Calculated properties

Q: What does DFT-r2SCAN give for VFeB3 (Cmcm)?
A: The ρ × λ (worst axis) is 32.6 ×10⁻¹⁶ Ω m².

Task: estimate the DFT-r2SCAN result for YPt2Zn (Pnma).
Answer: ρ × λ (worst axis) 24.8 ×10⁻¹⁶ Ω m²

Q: What does DFT-r2SCAN give for YRhCuAu (Pmmm)?
A: The ρ × λ (worst axis) is 37.9 ×10⁻¹⁶ Ω m².

Task: estimate the DFT-r2SCAN result for Ni3InGa2 (P6/mmm).
Answer: ρ × λ (worst axis) 23.7 ×10⁻¹⁶ Ω m²

Task: estimate the DFT-r2SCAN result for TiNbIrPt (Pmmm).
Answer: ρ × λ (worst axis) 6.88 ×10⁻¹⁶ Ω m²

Q: What does DFT-r2SCAN give for Ti4Sn2CO (P-3m1)?
A: The ρ × λ (worst axis) is 29.9 ×10⁻¹⁶ Ω m².

Q: What does DFT-r2SCAN give for Y2HfCo (Pnma)?
A: The ρ × λ (worst axis) is 30.9 ×10⁻¹⁶ Ω m².

Task: estimate the DFT-r2SCAN result for ZrAg4Zn5 (P4/mmm).
Answer: ρ × λ (worst axis) 16.0 ×10⁻¹⁶ Ω m²